antiparallel bilayer of Bi2Se3 midway between AbCaB CbAcB and AbCaB AcBaC stacking, sites lettered from the bottom, anions in capitals
functional: HSE06-D3(BJ) on r2SCAN+rVV10 geometries
remark: not checked against measurements; sensitive to the layer spacing, which this method didn't relax
energy relative to AbCaB CbAcB stacking: 42.94 meV per unit cell